Computed values

## beta-Si3N4, (Mg_Si–C_Si) defect complex, charge -1, spin 1/2, about C1 symmetry, nucleus: N with 2 Si at 1.68 Å and 1 Mg at 1.97 Å, 2.59 Å from the atom with the most spin
HSE results
local p-channel spin population (PAW-sphere projection): 0.173 electrons

## hexagonal La2O3, (H_i–Sr_La) defect complex, charge -1, spin 1/2, about Cs symmetry, nucleus: O with 3 La at 2.32 to 2.41 Å, 1 Sr at 2.44 Å and 1 H at 2.47 Å, 2.47 Å from the atom with the most spin, mean of 2 alike
HSE results
remark: this charge is never the stable one
local p-channel spin population (PAW-sphere projection): 0.054 electrons

## monoclinic HfO2, (Zr_Hf–Sc_Hf) defect complex, charge 0, spin 1/2, about C1 symmetry, nucleus: O with 2 Hf at 2.14 to 2.23 Å and 1 Sc at 2.19 Å, with the most spin
HSE results
local p-channel spin population (PAW-sphere projection): 0.658 electrons

## alpha-Al2O3 (R-3c), Ga on Al's site next to interstitial O, charge -1, spin 1/2, about C1 symmetry, nucleus: O with 3 Al at 1.85 to 2.05 Å and 1 O at 1.86 Å, part of the defect, 1.86 Å from the atom with the most spin
HSE results
remark: this charge is never the stable one
local p-channel spin population (PAW-sphere projection): 0.392 electrons